Relaxed structures from a DFT study of randomly placed Ir atoms on Co sites in CoSi2 (Fm-3m); 2.9 per 100 lattice sites, or 9% of the Co sites

They can include metastable forms, forms that only their symmetry keeps from distorting, and reference structures, such as a clean host or a free molecule. Many lattices were held, and may come from another functional. Learned potentials proposed many of the starting structures, and made any amorphous part.

A periodic cell (63 Co, 6 Ir and 138 Si atoms), relaxed in PBEsol with the lattice free:
207
Lattice="5.3377 -8.0318 8.0645 -10.6591 -8.0153 -2.6823 7.9842 -8.0071 -10.7131" pbc="T T T"
Si -1.42 -14.609 -12.061
Ir -0.023 -16.038 -10.694
Co -2.702 -13.327 -10.68
Co 2.639 -13.316 -10.659
Co 5.331 -10.656 -10.68
Co 7.951 -8.025 -10.658
Si 6.652 -12.015 -9.364
Si -1.421 -17.437 -9.272
Si 1.364 -17.44 -9.288
Si -4.009 -14.694 -9.343
Si -1.417 -14.622 -9.276
Si 1.359 -14.625 -9.272
Si 3.929 -14.632 -9.285
Si -1.342 -12.017 -9.341
Si 1.306 -11.998 -9.318
Si 4.002 -11.995 -9.341
Si 6.644 -9.353 -9.313
Si 3.996 -9.338 -9.331
Co -0.028 -18.718 -7.984
Co -2.695 -16.03 -7.99
Co 2.629 -16.041 -7.982
Co -5.342 -13.355 -8.032
Co -0.021 -13.341 -7.978
Co 5.328 -13.329 -8.01
Co -2.676 -10.683 -8.032
Co 2.666 -10.677 -8.002
Co 7.965 -10.719 -7.993
Co 5.327 -8.016 -7.983
Si -1.354 -17.364 -6.657
Si 3.93 -17.437 -6.715
Si -4.02 -14.684 -6.681
Si -1.339 -14.709 -6.663
Si 3.933 -14.627 -6.714
Si 6.736 -14.631 -6.731
Si -6.677 -12.022 -6.72
Si -3.989 -12.04 -6.703
Si -1.356 -12.004 -6.675
Si 1.329 -12.01 -6.67
Si 3.989 -12.007 -6.659
Si 9.315 -12.038 -6.667
Si -1.328 -9.355 -6.71
Si 4.003 -9.36 -6.664
Si 6.644 -9.355 -6.656
Si -4.009 -9.349 -6.722
Si 1.325 -9.338 -6.686
Si 3.985 -6.668 -6.683
Si 1.251 -19.999 -6.581
Si 4.052 -19.982 -6.586
Si 1.306 -17.377 -6.643
Si 1.303 -14.688 -6.647
Si 6.656 -12.032 -6.639
Co -2.666 -13.368 -5.351
Co -5.321 -10.712 -5.381
Co -0.007 -10.675 -5.356
Co -2.673 -8.022 -5.401
Co 2.671 -8.016 -5.358
Co 2.638 -18.707 -5.291
Co -0.01 -16.038 -5.325
Ir 5.34 -16.035 -5.327
Co 8.017 -13.358 -5.314
Co 2.646 -13.342 -5.329
Co 5.328 -10.696 -5.319
Si -6.663 -12.049 -4.051
Si -3.992 -9.358 -4.059
Si -4.064 -6.735 -4.125
Si -1.261 -6.744 -4.11
Si 1.341 -6.668 -4.05
Si 1.31 -20.051 -3.963
Si -1.336 -17.381 -3.999
Si 1.309 -17.358 -3.97
Si 9.34 -17.369 -3.973
Si -3.999 -14.705 -4.028
Si -1.34 -14.693 -4.011
Si 1.33 -14.706 -3.998
Si 9.328 -14.708 -3.977
Si -4.002 -12.037 -4.037
Si -1.323 -12.034 -4.031
Si 1.322 -12.005 -4.011
Si 4.008 -12.033 -3.992
Si 6.658 -12.024 -3.986
Si 9.32 -12.04 -3.958
Si -6.62 -9.445 -3.99
Si 1.36 -9.37 -4.032
Si 6.654 -9.363 -3.981
Si -1.338 -9.341 -4.045
Si 3.993 -9.346 -4.009
Si 3.999 -6.688 -4.019
Si 1.335 -4.009 -4.041
Si 3.98 -20.024 -3.938
Si 6.665 -20.016 -3.949
Si 3.938 -17.427 -3.898
Si 6.724 -17.427 -3.894
Si 11.923 -14.764 -3.908
Si 3.927 -14.63 -3.923
Si 6.741 -14.645 -3.903
Co -2.668 -16.038 -2.688
Co -5.34 -13.365 -2.703
Co 0.008 -13.359 -2.691
Co -8.007 -10.745 -2.691
Co -2.665 -10.688 -2.725
Co 2.678 -10.697 -2.676
Co -5.345 -8.025 -2.715
Co 0.043 -8.03 -2.72
Co 5.321 -8.015 -2.672
Ir -2.67 -5.332 -2.707
Co 2.658 -5.34 -2.71
Co -0.016 -18.706 -2.649
Co 5.328 -18.712 -2.597
Co 2.648 -16.029 -2.629
Co 8.023 -16.046 -2.61
Co 5.337 -13.358 -2.633
Co 10.632 -13.383 -2.604
Co 7.989 -10.695 -2.647
Si -4.005 -14.699 -1.389
Si -1.312 -14.716 -1.373
Si -3.998 -12.029 -1.386
Si -1.315 -12.009 -1.383
Si 1.356 -12.045 -1.351
Si -9.396 -9.453 -1.375
Si -6.627 -9.43 -1.409
Si -4.051 -9.416 -1.419
Si -1.255 -9.418 -1.427
Si 1.352 -9.356 -1.359
Si -1.187 -6.691 -1.352
Si 1.357 -6.677 -1.364
Si 3.991 -6.672 -1.365
Si -6.619 -6.617 -1.371
Si 1.329 -4.016 -1.378
Si 1.307 -20.03 -1.294
Si -1.346 -17.364 -1.338
Si 1.336 -17.389 -1.316
Si 3.986 -17.364 -1.29
Si 6.677 -17.376 -1.278
Si 1.326 -14.681 -1.33
Si 4.009 -14.709 -1.306
Si 6.664 -14.705 -1.299
Si 9.334 -14.724 -1.266
Si 11.968 -14.703 -1.258
Si -6.672 -12.06 -1.349
Si 3.994 -12.025 -1.328
Si 6.675 -12.035 -1.309
Si 9.308 -12.024 -1.296
Si 4.007 -9.361 -1.345
Si 6.651 -9.35 -1.337
Si -4.123 -6.68 -1.322
Si -4.045 -3.939 -1.251
Si -1.272 -3.941 -1.272
Si 1.268 -1.392 -1.273
Co -2.64 -13.348 -0.087
Co 0.012 -16.04 -0.011
Co 5.336 -16.043 0.029
Co 2.674 -13.367 0.012
Co 7.998 -13.376 0.031
Co -5.339 -10.717 -0.018
Co 0.035 -10.706 -0.024
Co 5.331 -10.694 -0.005
Ir -2.655 -8.046 0.036
Co 2.669 -8.008 -0.037
Co 0.036 -5.331 0.004
Si -3.987 -14.698 1.161
Si -1.277 -14.63 1.247
Si -1.261 -17.452 1.278
Si 1.341 -14.704 1.333
Si 4 -14.701 1.343
Si -6.741 -11.986 1.289
Si -3.915 -11.993 1.253
Si -1.321 -12.033 1.298
Si 1.353 -12.022 1.326
Si 4.009 -12.03 1.332
Si 6.66 -12.028 1.332
Si 3.991 -9.351 1.296
Si 6.673 -9.371 1.321
Si 1.36 -9.347 1.305
Si 1.354 -6.689 1.32
Si 3.99 -6.684 1.314
Si 6.681 -14.72 1.36
Si 9.333 -12.048 1.362
Si -4.067 -9.432 1.419
Si -1.225 -9.431 1.407
Si -1.25 -6.615 1.41
Si 1.332 -4.025 1.368
Co 5.313 -8.036 2.624
Ir -2.656 -16.033 2.689
Ir -5.322 -13.369 2.693
Co 5.351 -13.367 2.663
Co -0.007 -13.34 2.657
Co -2.639 -10.723 2.687
Co 2.676 -10.662 2.652
Co 7.994 -10.711 2.668
Co 0.062 -8.019 2.687
Co 2.65 -5.365 2.681
Si 1.288 -11.953 3.943
Si 4.063 -11.964 3.94
Si 6.6 -9.412 3.939
Si -1.245 -9.413 3.973
Si 1.358 -9.359 4.041
Si 4.002 -9.353 4.018
Si 3.942 -6.762 3.957
Si -1.282 -14.612 4.096
Si -1.319 -12.026 4.051
Si 1.355 -6.691 4.056
Si -3.99 -14.706 4.211
Co -2.644 -13.321 5.439
Co 0.021 -10.695 5.392
Co 5.33 -10.686 5.365
Co 2.67 -8.044 5.386
Si 3.997 -9.362 6.728

A periodic cell (63 Co, 6 Ir and 138 Si atoms), relaxed in PBEsol with the lattice free:
207
Lattice="8.0141 8.0219 -5.3608 -10.6573 8.0062 -2.6615 -0.0138 8.0028 13.3526" pbc="T T T"
Si -1.257 14.774 -6.751
Si -4.053 14.778 -6.737
Ir -2.638 13.356 -5.356
Co 0.031 10.657 -5.326
Si 4.008 6.681 -4.002
Si -1.284 9.327 -3.989
Si 1.36 9.33 -3.992
Si -3.886 9.37 -4.048
Si 3.993 9.373 -4.016
Si 6.677 9.371 -4.005
Si -3.962 11.886 -3.962
Si -6.727 11.955 -4.032
Si 1.351 12.022 -3.991
Si 4.01 12.015 -3.99
Si 1.354 14.707 -3.988
Si -3.981 14.845 -3.993
Si -1.241 11.952 -3.929
Si -1.258 14.769 -3.924
Co 2.661 5.362 -2.654
Ir -5.318 7.998 -2.663
Co 0.03 8.002 -2.652
Co 5.317 8.067 -2.682
Co -8.049 10.677 -2.652
Co 2.668 10.689 -2.67
Co -2.595 10.646 -2.625
Ir -5.33 13.36 -2.627
Co 0.034 13.366 -2.649
Co -2.631 16.084 -2.645
Si 3.939 6.773 -1.383
Si -1.333 4.002 -1.312
Si 1.31 4.019 -1.328
Si -3.932 4.069 -1.258
Si -1.312 6.682 -1.324
Si 1.332 6.676 -1.306
Si -9.353 9.349 -1.303
Si -1.292 9.314 -1.298
Si -6.722 9.405 -1.263
Si 1.339 9.365 -1.334
Si 3.986 9.368 -1.323
Si 6.67 9.387 -1.336
Si -3.907 11.949 -1.257
Si -6.742 11.955 -1.252
Si -1.294 12.034 -1.319
Si 1.349 12.016 -1.325
Si 4.007 12.025 -1.345
Si -1.309 14.701 -1.33
Si 1.368 14.704 -1.338
Si -3.906 14.778 -1.266
Si -4.007 17.377 -1.333
Si -1.295 17.391 -1.334
Si -6.72 6.617 -1.244
Si -3.921 6.61 -1.247
Si -3.921 9.388 -1.243
Co -0.019 0.025 -0.004
Co -2.659 2.674 0.033
Co -0.006 5.341 0.015
Co -7.996 8.031 0.037
Co -2.638 7.996 0.042
Co 2.64 8.044 0.015
Co -5.323 10.68 0.04
Co 0.014 10.69 0.008
Co 5.327 10.693 -0.008
Co -2.63 13.362 0.011
Co 2.683 13.356 -0.016
Co -5.329 16.038 0.014
Co 0.031 16.035 -0.022
Co -2.662 18.7 -0.022
Co -5.332 5.343 0.058
Si 1.317 6.684 1.337
Si -1.319 9.357 1.341
Si 1.319 9.355 1.347
Si 4.001 9.366 1.323
Si -6.672 12.014 1.348
Si -3.975 12.024 1.338
Si -1.318 12.013 1.341
Si 1.352 12.027 1.315
Si 3.997 12.022 1.32
Si 6.662 12.029 1.312
Si -6.656 14.678 1.326
Si -3.995 14.683 1.326
Si -1.289 14.696 1.313
Si 1.347 14.684 1.306
Si 4.019 14.693 1.295
Si -3.976 17.362 1.309
Si -1.321 17.356 1.295
Si 1.358 17.372 1.295
Si -1.34 20.029 1.307
Si -1.335 4.015 1.356
Si 1.303 4.012 1.353
Si -3.99 6.681 1.37
Si -1.334 6.655 1.363
Si 3.911 6.755 1.409
Si -3.991 9.333 1.359
Si -9.328 9.367 1.358
Si -6.654 9.351 1.367
Si -9.341 12.016 1.358
Co -5.324 13.334 2.648
Co 0.026 13.354 2.645
Co 5.331 13.36 2.64
Co -2.629 16.015 2.623
Co 2.687 16.022 2.611
Co -0.001 18.694 2.619
Co -0.012 2.678 2.692
Co -2.673 5.33 2.69
Co 2.633 5.341 2.687
Co -5.324 8.013 2.688
Co -0.01 8.009 2.668
Co -7.989 10.69 2.683
Co -2.659 10.681 2.662
Co 2.668 10.691 2.652
Co -2.666 21.355 2.658
Si -6.663 17.357 3.844
Si -6.745 14.602 3.925
Si -3.902 14.609 3.909
Si 1.286 17.291 3.906
Si -3.933 17.403 3.897
Si -1.353 4 4.02
Si -4.003 6.666 4.015
Si -1.34 6.676 4.003
Si 1.292 6.658 3.998
Si -6.66 9.344 4.009
Si -1.343 9.337 3.992
Si -3.99 9.351 3.999
Si 1.332 9.353 3.969
Si 3.985 9.353 3.974
Si -9.351 11.999 4.003
Si -6.659 12.014 4.004
Si -3.995 12 3.991
Si -1.309 12.011 3.964
Si 1.34 12.016 3.979
Si 3.997 12.035 3.963
Si 6.672 12.034 3.96
Si -1.312 14.672 3.973
Si 1.35 14.7 3.959
Si 4.007 14.696 3.968
Si 6.665 14.682 3.976
Si -1.314 17.349 3.966
Si -3.993 20.028 3.984
Si -1.33 20.013 3.971
Co -0.027 5.333 5.343
Co -2.67 8.011 5.326
Co 2.637 7.989 5.285
Co -5.326 10.681 5.325
Co -0.002 10.675 5.298
Co 5.347 10.708 5.271
Co -8.031 13.326 5.329
Co -2.626 13.318 5.308
Co 2.668 13.384 5.289
Ir -5.311 15.985 5.315
Co 0.002 16.006 5.304
Co 5.351 16.012 5.316
Co -2.648 18.672 5.298
Ir 2.683 18.686 5.325
Co -0.002 21.353 5.318
Si -1.332 9.34 6.645
Si 1.258 9.267 6.596
Si -6.674 11.991 6.644
Si -3.982 11.995 6.639
Si 1.27 12.095 6.573
Si 4.055 12.083 6.574
Si -1.311 14.677 6.637
Si 3.999 14.692 6.647
Si -1.308 17.341 6.647
Si -4.05 19.95 6.597
Si -1.263 19.939 6.604
Si -1.362 6.663 6.663
Si 1.309 6.666 6.657
Si -4 9.342 6.652
Si -1.316 11.999 6.655
Si -6.753 14.617 6.715
Si -3.898 14.604 6.709
Si -9.368 14.654 6.662
Si 1.341 14.684 6.655
Si 6.668 14.688 6.652
Si 1.288 17.275 6.724
Si 4.068 17.282 6.738
Si -3.922 17.392 6.722
Si 1.291 20.074 6.743
Si -6.685 17.313 6.8
Co -0.033 7.985 7.992
Co -2.641 10.671 7.975
Ir 2.645 10.7 7.995
Co -5.322 13.324 7.969
Co -0.009 13.364 7.994
Co 5.331 13.365 7.985
Co -8.065 15.981 8.031
Co -2.606 16.008 7.999
Co 2.672 15.99 8.019
Co -5.33 18.663 8.034
Si -3.934 9.278 9.263
Si -1.346 9.334 9.336
Si -3.929 12.05 9.276
Si -1.335 12.012 9.327
Si -6.728 12.052 9.269
Si -6.726 14.605 9.281
Si -3.928 14.62 9.279
Si 1.328 14.685 9.344
Si -6.767 17.39 9.322
Si 1.239 9.282 9.392
Si 1.25 12.08 9.416
Si 4.052 12.087 9.406
Si -9.376 14.666 9.366
Si -1.308 14.679 9.36
Co -0.043 10.681 10.692
Co -2.639 13.346 10.685
Si 1.284 9.34 12.019
Si -1.362 9.35 12.018

A periodic cell (63 Co, 6 Ir and 138 Si atoms), relaxed in PBEsol with the lattice free:
207
Lattice="10.6852 -2.6865 8.0169 2.6578 13.3571 -0.0071 -5.35 2.6712 13.3664" pbc="T T T"
Si 1.247 1.432 1.259
Si 1.326 4.014 1.332
Si 1.334 6.672 1.336
Si 1.328 9.311 1.326
Si 3.922 11.943 1.253
Co 2.641 10.65 2.648
Ir 2.642 0.033 2.654
Co -0.03 2.706 2.684
Co 2.659 5.326 2.666
Co 5.312 7.985 2.662
Si -1.346 1.35 4.016
Si 1.326 4.02 4.007
Si 4.001 3.995 3.979
Si 6.659 6.646 3.981
Si 1.32 6.671 3.984
Si 3.986 6.658 3.995
Si 1.31 9.337 3.995
Si 3.977 9.329 3.986
Si 6.597 9.267 4.046
Si 1.32 11.996 4
Si 3.908 11.954 4.047
Si 1.244 1.412 4.078
Si 4.08 1.408 4.067
Si 6.661 12.051 4.141
Co 2.677 2.688 5.348
Co 5.333 5.306 5.313
Co -0.015 5.364 5.325
Co 2.638 8.003 5.316
Co 8.013 7.956 5.332
Co -0.002 10.671 5.347
Co 5.29 10.679 5.346
Co 2.623 13.339 5.348
Co 5.369 0.049 5.384
Si -1.438 1.266 6.624
Si 1.386 1.276 6.629
Si -1.418 4.088 6.614
Si 1.372 4.071 6.615
Si 3.932 6.602 6.589
Si 6.723 6.579 6.624
Si 6.67 9.331 6.563
Si 9.421 9.253 6.635
Si 3.907 9.39 6.633
Si 6.611 12.076 6.646
Si 6.773 -1.243 6.652
Si 9.364 1.349 6.673
Si 4.001 1.353 6.705
Si 6.703 1.366 6.711
Si 4.011 4.003 6.688
Si 6.673 3.99 6.674
Si 9.352 3.978 6.688
Si 9.354 6.63 6.687
Si -1.34 6.686 6.683
Si 1.322 6.678 6.675
Si 1.32 9.338 6.68
Si 1.297 12.014 6.693
Si 3.967 12.018 6.696
Co 2.664 -0.006 8.03
Co 8.056 0.046 8.042
Ir -0.037 2.67 8.024
Co 5.338 2.678 8.024
Co 10.693 2.662 8.02
Co 2.66 5.338 8.016
Co 8.02 5.302 8.02
Co 0.006 7.999 8.013
Ir 5.312 7.978 8.041
Co 10.696 7.957 8.015
Co 2.63 10.697 8.029
Ir 8.048 10.684 8.031
Co 13.317 10.677 8.001
Co -0.068 13.336 8.019
Si 4.008 4 9.35
Si -1.339 9.323 9.342
Si 12.01 9.327 9.344
Si 6.773 -1.253 9.432
Si 9.352 -1.34 9.361
Si -1.434 1.263 9.418
Si 1.384 1.279 9.423
Si 4.014 1.341 9.355
Si 6.679 1.354 9.358
Si 9.356 1.368 9.373
Si 6.67 3.994 9.361
Si 9.347 3.981 9.354
Si -1.423 4.088 9.423
Si 1.38 4.067 9.422
Si 6.745 6.588 9.434
Si 9.348 6.644 9.356
Si -1.343 6.693 9.352
Si 1.318 6.679 9.35
Si 9.421 9.245 9.432
Si 1.313 9.335 9.355
Si 3.917 9.409 9.429
Si -1.362 11.999 9.353
Si 1.291 12.013 9.35
Si 3.981 12.014 9.356
Si 6.606 12.074 9.425
Si 3.922 6.592 9.451
Si 6.68 9.334 9.508
Co 5.351 0.021 10.698
Co -2.712 2.68 10.705
Co 2.689 2.676 10.693
Co 8 2.679 10.698
Co 5.335 5.305 10.715
Co 10.673 5.313 10.679
Co -0.013 5.37 10.703
Co -2.679 8.017 10.681
Co 2.632 8 10.712
Co 8.035 7.971 10.739
Co -0.029 10.662 10.674
Co 5.314 10.694 10.73
Co 10.705 10.669 10.697
Co 2.636 13.337 10.69
Si -1.354 1.337 12
Si 1.333 1.335 12
Si 9.323 1.339 12.025
Si 4.026 1.357 12.022
Si 6.668 1.352 12.034
Si -4.032 4.019 12.024
Si -1.359 4.024 12.012
Si 1.343 4.025 12.007
Si 4.003 3.995 12.048
Si 6.675 3.994 12.045
Si 9.336 4.003 12.022
Si 6.676 6.64 12.04
Si 9.358 6.636 12.044
Si -1.353 6.694 12.023
Si 1.315 6.676 12.05
Si 3.991 6.659 12.027
Si -1.351 9.336 12.024
Si 1.289 9.33 12.017
Si 3.992 9.323 12.028
Si 6.669 9.332 12.037
Si 9.366 9.333 12.034
Si -1.364 11.985 12.008
Si 1.304 11.995 12
Si 3.974 12.024 12.017
Si 6.686 12.021 12.019
Si 9.338 12.01 12.006
Si -1.371 14.7 12.02
Co 7.981 -0.004 13.348
Co 0.009 2.694 13.299
Co -2.693 5.368 13.341
Co 5.335 7.973 13.339
Co 2.63 10.65 13.327
Co 8.028 10.672 13.335
Co -0.044 13.329 13.311
Co 5.35 13.381 13.314
Co 5.34 2.675 13.383
Co 2.665 5.337 13.363
Co 8.012 5.32 13.374
Co -0.026 8.008 13.372
Co -2.682 10.661 13.36
Si 4.005 12.005 14.542
Si 1.305 14.703 14.527
Si 1.398 1.412 14.613
Si -1.278 4.076 14.607
Si 6.758 9.241 14.615
Si 3.93 9.266 14.622
Si 1.243 11.944 14.619
Si 6.741 12.095 14.612
Si 4.008 1.345 14.703
Si 6.676 1.342 14.701
Si 1.337 4.005 14.687
Si 4.004 4.014 14.699
Si 6.664 4.011 14.708
Si 6.666 6.647 14.694
Si 9.358 6.643 14.694
Si -1.354 6.678 14.697
Si 1.323 6.671 14.681
Si 3.999 6.661 14.697
Si -1.366 9.327 14.695
Si 1.31 9.33 14.697
Si 9.336 9.313 14.687
Si -1.36 11.998 14.685
Si 9.326 12.016 14.695
Co 5.357 0.02 16.034
Co 2.677 2.685 16.034
Co 7.991 2.695 16.038
Co 0.008 5.343 16.012
Co 5.327 5.345 16.034
Co 2.647 7.987 16.02
Co 8.025 7.954 16.024
Ir 5.38 10.65 16.011
Ir 2.653 13.363 16.026
Si 4.016 1.348 17.366
Si 6.669 1.348 17.374
Si 1.403 1.408 17.449
Si 1.34 4.022 17.363
Si 4.006 4.014 17.374
Si 6.659 4.012 17.37
Si 6.671 6.649 17.368
Si 1.332 6.66 17.363
Si 3.992 6.661 17.366
Si 3.954 9.25 17.416
Si 6.741 9.236 17.437
Si 9.316 12.01 17.366
Si 6.74 12.086 17.433
Si 4.021 12.009 17.492
Co 5.336 2.679 18.705
Co 2.667 5.341 18.707
Co 5.338 7.965 18.724
Co 8.006 10.66 18.716
Co 5.371 13.374 18.737
Si 6.667 4.012 20.034
Si 6.675 6.646 20.046
Si 6.676 9.31 20.047
Si 4.021 1.365 20.065
Si 6.669 11.987 20.054
